Si(100)-(2×1):Br with one Br per dimer Si atom, one impact of a neutral 15 eV Ar atom, incident along the normal, on a line that passes 0.93 Å from Br 2.1 Å above the top and 0.70 Å from Si at the top, slab at 0 K, depths below the host's highest atom, negative above it by r2SCAN molecular dynamics (remark: one trajectory, not a mean) => slab kinetic energy at 51 fs 7.63 eV, slab kinetic energy at 63.3 fs 7.51 eV, slab kinetic energy at 76 fs 6.77 eV, slab kinetic energy at 90.4 fs 6.61 eV, slab kinetic energy at 123.4 fs 6.01 eV, slab kinetic energy at 138.4 fs 4.76 eV
ordered Ge0.25Si0.75 (P-4m2), iodine dopant on a germanium site, ordered alloy by DD-RSH-CAM => nearest-neighbour I–Si distance, charge state +1 2.71 angstrom, I off-site displacement, q = +1 0.09 angstrom, nearest-neighbour I–Si distance, charge state 0 2.69 angstrom, I off-site displacement, q = 0 0.28 angstrom
isolated system of one neutral cobalt atom and one neutral platinum atom, zero of energy at infinitely separated atoms, lowest electronic state obtained by scalar-relativistic MP2 (remark: not checked against measurements) => E_int at R = 0.35 Å 7507.3 eV, E_int at R = 0.9 Å 246.2 eV
niobium (Im-3m), unsupported 0.7-nm-thick nanosheet with (110) faces, made, thickness of 3 atomic planes by PBEsol on rescaled r2SCAN geometries (remark: this method missed its lab check on elements' work functions) => work function 4.67 eV
the second transition state in the aqueous cleavage of the Si-Ge bond of Si(SiH3)2(OH)-GeH3 (a cluster model of SiGe) by water, 3 further explicit waters, in pure water, direct path with no adduct; at this point: H transfer by ωB97M-V/SMD//B3LYP-D4 => intrinsic atomic orbital partial charge on the central silicon atom 1.03 e, leaving Ge atom charge (IAO) -0.17 e
bare NiSi(010), in the setting Pnma, whose b is the shortest axis, etch step CF4(g) → CF3 (on 1 Ni) + F (on 1 Si) (CF4 breaking its C-F bond), 1.13 nm² cell by RPBE//r2SCAN+rVV10 (remark: not checked against measurements; the surface is metastable, as it has a lower form) => adsorption energy before reaction (negative if bound) 0.11 eV, reaction energy ΔEr from the isolated reactants to the product -0.88 eV
bare NiAl(110) surface, Cl atom (in CH3Cl2Si; bonded to Si; one of 2 alike) of reacted SiMeCl3 (split into CH3Cl2Si (on Ni) and Cl (on Al and Ni)), areal coverage of 1.08 per square nanometer by r2SCAN+rVV10 (remark: other products may be lower) => r(Cl-Si) 2.15 angstrom, height along the surface normal, measured from the adsorbate-free slab's topmost heavy atom 2.8 angstrom
amorphous Ga-Zn oxide (Ga:Zn = 2:1), O atom (neighbours Ga at 1.82 Å (which has 3 O), Zn at 1.89 Å (4 O), Ga at 1.95 Å (5 O); 3.1 Å from the defect) at an O vacancy holding one H (charge 0; as H on metal; the missing O was bonded to 3 Ga; nearest metals Ga at 1.7 Å, Ga at 1.7 Å, Ga at 2.0 Å, Ga at 3.3 Å and Zn at 3.4 Å) by r2SCAN (remark: not checked against measurements; a learned potential made the glass; this form is never the stable one in HSE06) => one-third of the trace of the ¹⁷O hyperfine tensor -62.9 MHz, smallest-magnitude principal value of the ¹⁷O hyperfine tensor -47.3 MHz, intermediate-magnitude ¹⁷O A-tensor principal component -47.5 MHz, principal ¹⁷O HFCC (largest in magnitude) -94.0 MHz